| formula | case | theory | remark | oxygen-17 quadrupolar coupling C_Q [MHz] |
|---|---|---|---|---|
| a-InGaZnO4 | O atom (bonded to 3 In and 1 Zn; 3.48 Å from the defect) at interstitial H (charge +1; as a hydroxyl; nearest metals Ga at 2.3 Å, Zn at 2.5 Å, Zn at 2.5 Å, In at 2.6 Å and Zn at 2.7 Å) | LAK on r2SCAN geometries | such values missed their lab check; a learned potential made the glass | 1.08 |